Simulation summary

gaseous Zr(OiPr)2, name: diisopropoxozirconium; r2SCAN-D4//ωB97X-D3(BJ) (remark: not checked against measurements); vertical detachment energy of the anion: 0.57 eV
loss of one O atom from adsorbed HCOOH to the Mo(110) surface, leaving CHOH* and O*, at a chlorine precoverage of 8.9 atoms per nm², 1.12 nm² of surface per periodic cell; harmonic transition-state theory on RPBE//rev-vdW-DF2 (remark: the layer rearranges into a higher form than its reference, and a lower one may exist); base-10 logarithm of the forward reaction rate constant in s⁻¹ at 200 °C: -6.9; base-10 logarithm of the forward reaction rate constant in s⁻¹ at 300 °C: -3.9; base-10 logarithm of the forward reaction rate constant in s⁻¹ at 400 °C: -1.9; log10 of the site-normalized backward rate constant in s⁻¹ at unit coverages, 300 °C: 5.1
amorphous InGaZnO_x (In/Ga/Zn molar ratio 3/1/2), O atom (neighbours Ga at 1.84 Å (which has 5 O), Zn at 1.93 Å (4 O), In at 2.12 Å (6 O); 2.38 Å from the defect) at interstitial H (charge 0; as H on metal; nearest metals Zn at 1.7 Å, Zn at 1.9 Å, In at 2.7 Å, Ga at 3.1 Å and In at 3.3 Å); HSE06 on r2SCAN geometries (remark: a learned potential made the glass; the structure isn't a minimum in HSE06; this form is never the stable one in HSE06); s-orbital spin population in the atom's PAW sphere: 0.003 electrons; atomic p spin population (PAW sphere): 0.088 electrons
Si (space group Fd-3m), recoiling Si atom, bonded to 4 Si, 144-atom cell at 0 K, kicked along [-0.46 -1 -0.53], 60° from pointing at a bonded neighbour, on a line that passes 0.8 Å from the Si atom 4.4 Å ahead, one trajectory after a recoil of 13.1 eV; DFT (r2SCAN) (remark: not checked against measurements); maximum potential energy along the trajectory relative to the perfect crystal: 11.21 eV
HCO adsorbed on Al/Rh-terminated RhAl(110); rev-vdW-DF2; net Bader charge of the adsorbate: -0.60 e; adsorption-induced work function shift Δφ for a surface area of 1.01 nm² per adsorbate: -0.14 eV; highest harmonic vibrational frequency of the adsorbate: 2878 cm-1
4H-carborundum, C self-interstitial adjacent to H at an interstitial site, 4H polytype, charge 0, spin 1/2, about Cs symmetry, nucleus: Si with 4 C at 1.81 to 1.89 Å, 2.59 Å from the atom with the most spin, mean of 2 alike; PBEsol on HSE06 geometries; spin-up minus spin-down electron count in the atom's Voronoi cell: 0.033 electrons
aqueous [Cr(C6H5O7)(H2O)3], octahedral, quartet, ligand bound by 1 alcohol O and 2 carboxyl O, protonated at carboxyl O; ligand, in any protonation state: citrate; B3LYP-D4/C-PCM with no outer waters; O–H bond length of the H with the most positive partial charge: 0.973 Å; zero-point vibrational energy: 509.6 kJ mol⁻¹; coordination number of chromium: 6
a-SiN:H ([H] = 20 at.%, cell composition Si₄₄N₆₂H₂₆), reaction Si-H + H2 → Si-H + H2 of one molecule with one Si-H bond, for a single site chosen for its low-energy transition state, bond length 1.48 Å, the Si under attack bound to 1 H and 3 N and the departing H to 1 Si; r2SCAN on r2SCAN+rVV10 geometries (remark: barely checked against measurements; the glass is a bond-switching model; other bonds change too; probably about 0.2 eV too low, to judge by coupled cluster on molecules); transition-state energy relative to the gas-phase molecule and pristine glass: 1.79 eV; E_act with respect to the molecule's most favorable state next to the bond: 1.86 eV
cubic calcium difluoride (space group Fm3̄m), cubic fluorite phase, [100] tensile loading, zero lateral and shear stresses; DFT (r2SCAN) (remark: past the first instability in r2SCAN); stored elastic energy at 27.5% elongation: 388.8 meV/atom; stored elastic energy at 30% elongation: 455.1 meV/atom; stored elastic energy at 32.5% elongation: 525.0 meV/atom; stored elastic energy at 35% elongation: 598.4 meV/atom; stored elastic energy at 37.5% elongation: 674.8 meV/atom; stored elastic energy at 40% elongation: 753.8 meV/atom
the reaction Al(CH3)I2* → Al(CH3)I* + I* on Al-terminated Al3Ta(110); optB88-vdW//rev-vdW-DF2 (remark: the same calculation in rev-vdW-DF2 missed its lab check); energy barrier for the surface reaction from the adsorbed initial state: 0.30 eV; E_a,app (from the gas-phase reactant): -1.87 eV
layered hexagonal phase of Al₀.₆₇Sc₀.₃₃N with a boron cation fraction of 12.5%, constrained to stay flat, no applied stress, one SQS realization with cell contents Al₂₆Sc₁₆B₆N₄₈; r2SCAN+rVV10 (remark: not checked against measurements); energy difference from the wurtzite phase, E − E_wurtzite: 210.2 meV per formula unit
a-InGaZnO₄ (cooling rate 3 K/ps), Zn atom (bonded to 4 O at 1.95 to 2.02 Å), sample 7, generated by quenching, no defect introduced; DFT (r2SCAN) (remark: such values missed their lab check; a learned potential made the glass); ⁶⁷Zn C_Q: 9.7 MHz; electric-field-gradient (EFG) asymmetry η: 0.78
Cl-terminated (1̄11) surface of monoclinic HfO₂ with 9.2 Cl atoms per nm², reaction Hf(NMe2)2* + 2 Cl* → Hf vacancy + HfCl2(NMe2)2(g) at a top Hf atom (originally bonded to 4 O and 3 Cl), simulation cell with a 1.31 nm² cross-section parallel to the surface; RPBE//r2SCAN+rVV10 (remark: not checked against measurements; includes the strain of a crowded layer; may include a rearrangement of the surface); E_des(etch product): -0.82 eV
amorphous In2O3, O atom (bonded to 3 In; 3.03 Å from the defect) at an O vacancy holding two H (charge 0; as two H on metals; the missing O was bonded to 4 In; nearest metals In at 2.0 Å, In at 2.2 Å, In at 2.3 Å, In at 2.6 Å and In at 3.7 Å); DFT (r2SCAN) (remark: such values missed their lab check; a learned potential made the glass); ¹⁷O NMR quadrupolar coupling parameter C_Q: 3.98 MHz; electric-field-gradient (EFG) asymmetry η: 0.21
bare iridium(111), tricarbonyl(trimethylenemethane)ruthenium adsorbed, cell footprint 1.02 nm²; r2SCAN+rVV10 (remark: the adsorbed molecule has a nearly broken bond); shortest distance from the molecule's C to the surface's Ir: 1.99 Å; shortest distance from the molecule's Ru to the surface's Ir: 2.65 Å; maximum Ru-C bond elongation upon adsorption: 76 %; Q_Bader(adsorbate): -0.24 e
C at the asymmetric 104° grain boundary (2 -3 5)/(-1 0 -1) in MnP-type NiSi, lowest-energy decoration found, 3.16 solute atoms per nm²; r2SCAN + Landauer transport (remark: this method missed its lab check on pure metals' clean boundaries; the solute changed the boundary's structure; a lower structure may exist; may depend on the cell's size; may not be converged); change in specific resistance relative to the clean grain boundary: 0.32 fΩ m²; specific resistance (resistance × area): 2.26 fΩ m²; mean electron reflectivity seen from the (2 3̄ 5) grain: 55.9 %; mean electron reflectivity seen from the (1̄ 0 1̄) grain: 59.1 %; Landauer–Büttiker conductance per unit area: 0.2549 ×10¹⁵ S/m²
free pair of neutral scandium and chromium atoms, state: lowest found, energy reference: free atoms; scalar-relativistic MP2 (remark: not checked against measurements; less sure, as one determinant describes the pair poorly); pair interaction energy at an interatomic distance of 1.6 Å: 0.879 eV
ε-InNi (space group P6/mmm); r2SCAN + spin-orbit coupling (remark: not checked against measurements); S_F, summed over both spins: 22.9 Å⁻²; Fermi velocity averaged over the Fermi surface: 7.10 ×10⁵ m/s; g(E_F), electronic density of states per atom at the Fermi level: 0.413 states/(eV atom)
bixbyite scandium sesquioxide, O vacancy adjacent to the O vacancy, most stable geometry for each charge state; DD-r2SCAN (remark: not checked against measurements); relaxation volume for q = -1, E_F at the VBM: 1.5 Å^3; V_rel (q = -1, E_F = CBM): 0.2 Å^3
dissociation of Si₃Cl₈ into SiCl₃SiClSiCl₃ and Cl in the gas phase, parent molecule: octachlorotrisilane; ωB97M-V//ωB97X-D3(BJ) (remark: not checked against measurements); 0 K bond dissociation energy: 4.53 eV
H₂O* + Cl* → HCl* + OH* on δ-Ni₂Si(100) (Ni termination, b < a < c); RPBE//rev-vdW-DF2 (remark: a lower minimum lies just before the saddle; the top lies below the separated reactants or products); reaction barrier referenced to the separately adsorbed reactants: 0.81 eV
O vacancy in an m-HfO₂(001) stack contacted on both sides by Ti₃AlC(001) electrodes, within the monoclinic HfO₂ layer, d = 6.9 Å from the electrode's outermost plane, interface 1, 4 Hf neighbours, 7.5×10¹³ cm^-2; LAK (remark: one site in one model; not checked against measurements); ΔE_f at the gate-electrode Fermi level, O₂ molecules as reference: 6.68 eV; oxygen scavenging energy of this site, with the O ending as an interstitial in the electrode interior (negative = favorable): 2.84 eV; oxygen scavenging energy of this site, with the O filling an existing C vacancy of the electrode (negative = favorable): 1.52 eV; O transfer energy from this site to the nearer interface (negative = favourable): 1.13 eV
fourth intermediate in the aqueous cleavage of the Si-N bond of Si(NH2)2F-NHSiH3 (a cluster model of silicon nitride) by acetic acid, 3 further explicit waters, etchant at 1 mol/L, associative path; at this point: adduct; ωB97M-V/SMD//B3LYP-D4; Si-N WBO (bond to leaving group): 0.63; q_IAO(central Si): 1.79 e; IAO charge on the leaving N: -1.17 e
Al substituting for Ti at the (131) twin boundary in C54 TiSi2, one solute atom per 0.73 nm², with a the shortest axis and c the longest; DFT (PBEsol) (remark: not checked against measurements); minimum segregation energy over all sites, relative to a substitutional site in bulk TiSi₂ (negative if bound): -0.61 eV